Calculated properties

a-SiO2 (1 OH per 6 Si, Si36O75H6 supercell), one He atom, at the bottleneck of one simulation cell, within a ring of 9 Si and 9 O, centered 2.05 Å from the nearest atom of the unperturbed glass, shortest contact He···O 2.33 Å | transition-state theory on r2SCAN+rVV10 (remark: not checked against measurements; the glass is a bond-switching model; uncertain by an order of magnitude or more; a real film may be far more permeable) | log₁₀ gas permeability in mol·m/(m²·s·Pa), that cell, dilute limit, 25 °C -17.9 | log₁₀ gas permeability in mol·m/(m²·s·Pa), that cell, dilute limit, 200 °C -16.0 | log₁₀ gas permeability in mol·m/(m²·s·Pa), that cell, dilute limit, 400 °C -15.1
a-SiC:H (42 at.% H, Si40C44H60), one H2 molecule, single-cell bottleneck, center-to-nearest-atom distance 1.78 Å in the pristine glass, closest gas–glass approach 1.68 Å between H and H | transition-state theory on r2SCAN+rVV10 (remark: not checked against measurements; the glass is a bond-switching model; uncertain by an order of magnitude or more; a real film may be far more permeable) | log₁₀ gas permeability in mol·m/(m²·s·Pa), that cell, dilute limit, 25 °C -21.8 | log₁₀ gas permeability in mol·m/(m²·s·Pa), that cell, dilute limit, 200 °C -18.5 | log₁₀ gas permeability in mol·m/(m²·s·Pa), that cell, dilute limit, 400 °C -16.8
amorphous Si-O-C network in which 9% of the atoms are C and none are H (model stoichiometry Si42C10O64), one Xe atom | transition-state theory on r2SCAN on r2SCAN+rVV10 geometries (remark: not checked against measurements; the glass is a bond-switching model; uncertain by an order of magnitude or more; a real film may be far more permeable; in some cells the top is approximate, as no saddle converged) | log10 P (P in mol m⁻¹ s⁻¹ Pa⁻¹, dilute gas, 200 °C, median of 5 cells) -40.4 | log10 P (P in mol m⁻¹ s⁻¹ Pa⁻¹, dilute gas, 400 °C, median of 5 cells) -32.6 | log10 P (P in mol m⁻¹ s⁻¹ Pa⁻¹, dilute gas, 900 °C, median of 5 cells) -24.8
SiO2 glass, one Ne atom, at the bottleneck of one simulation cell, within a ring of 7 Si and 7 O, centered 2.26 Å from the nearest atom of the unperturbed glass, shortest contact Ne···O 2.43 Å | transition-state theory on r2SCAN+rVV10 (remark: not checked against measurements; a learned potential made the glass; uncertain by an order of magnitude or more) | log₁₀ gas permeability in mol·m/(m²·s·Pa), that cell, dilute limit, 25 °C -18.5 | log₁₀ gas permeability in mol·m/(m²·s·Pa), that cell, dilute limit, 200 °C -16.8 | log₁₀ gas permeability in mol·m/(m²·s·Pa), that cell, dilute limit, 400 °C -15.8 | log₁₀ gas permeability in mol·m/(m²·s·Pa), that cell, dilute limit, 900 °C -14.9
methyl-terminated OSG (SiCOH) with Me/Si ≈ 0.67 (Si27C18O45H54 cell), one NH3 molecule | transition-state theory on rev-vdW-DF2 on r2SCAN+rVV10 geometries (remark: not checked against measurements; the glass is a bond-switching model; uncertain by an order of magnitude or more; a real film may be far more permeable; in some cells a lower path may be missing, or what the saddle joins is unconfirmed, or the barrier is only a lower bound for its path, or the top is approximate, as no saddle converged) | log10 P (P in mol m⁻¹ s⁻¹ Pa⁻¹, dilute gas, 25 °C, median of 5 cells) -17.0 | log10 P (P in mol m⁻¹ s⁻¹ Pa⁻¹, dilute gas, 200 °C, median of 5 cells) -16.2 | log10 P (P in mol m⁻¹ s⁻¹ Pa⁻¹, dilute gas, 400 °C, median of 5 cells) -15.7
Si4O5N2 glass, one NO molecule | transition-state theory on PBE0-D3(BJ) on r2SCAN+rVV10 geometries (remark: not checked against measurements; a learned potential made the glass; the search can miss sites where the gas takes an electron or reacts; uncertain by an order of magnitude or more; a real film may be far more permeable) | log10 P (P in mol m⁻¹ s⁻¹ Pa⁻¹, dilute gas, 25 °C, median of 5 cells) -41.3 | log10 P (P in mol m⁻¹ s⁻¹ Pa⁻¹, dilute gas, 200 °C, median of 5 cells) -31.8 | log10 P (P in mol m⁻¹ s⁻¹ Pa⁻¹, dilute gas, 400 °C, median of 5 cells) -26.9 | log10 P (P in mol m⁻¹ s⁻¹ Pa⁻¹, dilute gas, 900 °C, median of 5 cells) -21.8
organosilicate glass (SiCOH) with one methyl group to each Si (modelled as Si22C22O33H66), one HF molecule | transition-state theory on r2SCAN+rVV10 (remark: not checked against measurements; the glass is a bond-switching model; may hold only below about 10^3 Pa; uncertain by an order of magnitude or more; a real film may be far more permeable; in some cells a lower path may be missing, or one of the path's saddles is unconfirmed, so the barrier may be too low, or the top is approximate, as no saddle converged) | log10 P (P in mol m⁻¹ s⁻¹ Pa⁻¹, dilute gas, 25 °C, median of 5 cells) -12.6
amorphous organosilica (SiCOH) with a quarter of its siloxane linkages replaced by Si-CH2-Si (represented by Si32C16O48H32), one CO2 molecule, at one cell's bottleneck, in a ring of 8 Si, 2 C and 6 O atoms, centred 2.06 Å from the nearest atom of the undisturbed glass, closest contact C to H 2.25 Å | transition-state theory on r2SCAN+rVV10 (remark: not checked against measurements; the glass is a bond-switching model; uncertain by an order of magnitude or more; a real film may be far more permeable) | log₁₀ gas permeability in mol·m/(m²·s·Pa), that cell, dilute limit, 200 °C -22.0 | log₁₀ gas permeability in mol·m/(m²·s·Pa), that cell, dilute limit, 400 °C -20.1
PSG with a cation fraction P/(P + Si) of 1/9 (model Si32P4O74), one He atom, at one cell's limiting aperture, a ring window of 12 Si, 1 P and 13 O atoms, centered 2.22 Å from the closest atom of the undeformed glass, nearest contact He–O 2.33 Å | transition-state theory on r2SCAN+rVV10 (remark: not checked against measurements; the glass is a bond-switching model; uncertain by an order of magnitude or more; a real film may be far more permeable) | log₁₀ gas permeability in mol·m/(m²·s·Pa), that cell, dilute limit, 25 °C -16.9 | log₁₀ gas permeability in mol·m/(m²·s·Pa), that cell, dilute limit, 200 °C -15.5 | log₁₀ gas permeability in mol·m/(m²·s·Pa), that cell, dilute limit, 400 °C -14.8 | log₁₀ gas permeability in mol·m/(m²·s·Pa), that cell, dilute limit, 900 °C -14.0
amorphous Si28B6P4O75 (BPSG, 3 B : 2 P : 14 Si), one NH3 molecule, site: bottleneck of one cell, ring atoms: 8 Si, 1 B, 2 P, 11 O, center to nearest atom of undisturbed glass: 2.25 Å, closest contact: H–O 2.10 Å | transition-state theory on r2SCAN+rVV10 (remark: not checked against measurements; the glass is a bond-switching model; the barrier is only a lower bound for its path; a lower path may be missing; uncertain by an order of magnitude or more; a real film may be far more permeable) | log₁₀ gas permeability in mol·m/(m²·s·Pa), that cell, dilute limit, 200 °C -16.4 | log₁₀ gas permeability in mol·m/(m²·s·Pa), that cell, dilute limit, 400 °C -15.8 | log₁₀ gas permeability in mol·m/(m²·s·Pa), that cell, dilute limit, 900 °C -15.0
hydrogenated amorphous silicon carbonitride (SiCN:H) with 39% H (modelled as Si36N22C28H54), one HCl molecule, at one cell's bottleneck, in a ring of 13 Si, 10 C and 3 N atoms, centred 1.73 Å from the nearest atom of the undisturbed glass, closest contact H to H 1.98 Å | transition-state theory on r2SCAN+rVV10 (remark: not checked against measurements; the glass is a bond-switching model; for the intact gas, which may also react with the glass; uncertain by an order of magnitude or more; a real film may be far more permeable) | log₁₀ gas permeability in mol·m/(m²·s·Pa), that cell, dilute limit, 200 °C -22.9 | log₁₀ gas permeability in mol·m/(m²·s·Pa), that cell, dilute limit, 400 °C -20.5
amorphous carbon-doped silicon oxide (SiCOH) with a methyl/Si molar ratio of one third (represented by Si30C10O55H30), one HF molecule | transition-state theory on PBE0-D3(BJ) on r2SCAN+rVV10 geometries (remark: not checked against measurements; the glass is a bond-switching model; uncertain by an order of magnitude or more; a real film may be far more permeable; in some cells a lower path may be missing, or the gas only turns or shifts at the saddle) | log10 P (P in mol m⁻¹ s⁻¹ Pa⁻¹, dilute gas, 200 °C, median of 5 cells) -12.9 | log10 P (P in mol m⁻¹ s⁻¹ Pa⁻¹, dilute gas, 400 °C, median of 5 cells) -13.0